one-shot HSE06 on r2SCAN+rVV10 orbitals and geometries gives a free-standing (101) film of 8 cation layers cut from polar orthorhombic (Pca21) Hf0.5Zr0.5O2 (polar axis c, Hf and Zr in alternate planes, 1×2 cell, with 3 × (F⁻ added on the positive face and O replaced by F on the negative face) per 74 Å² cell) (remark: not checked against measurements; the bare film is only metastable) an IE shift vs. bare film (from bulk E_v, avg. of both faces) of 0.78 eV. HSE06 on r2SCAN+rVV10 geometries gives a freestanding ZrO₂ membrane with (001) faces and 3 cation layers, derived from the polar oIII polymorph (Pca2_1) (P_s along c, 1 × (OH⁻ on the + face, H⁺ on the − face) adsorbed per cell of area 27 Å²) (remark: not checked against measurements; the bare film is only metastable; sensitive to the arrangement of H) an IE shift vs. bare film (from bulk E_v, avg. of both faces) of -0.42 eV. one-shot HSE06 on r2SCAN+rVV10 orbitals and geometries gives a free-standing (201) slab of antipolar orthorhombic (Pbca) HfO₂ with 8 cation layers (indices for (a, b, c) = (10.0, 5.2, 5.0) Å, 3 H₂O(ads) per 74 Å² on each side) (remark: not checked against measurements; sensitive to the arrangement of H) an IE shift vs. bare film (from bulk E_v, avg. of both faces) of 0.68 eV.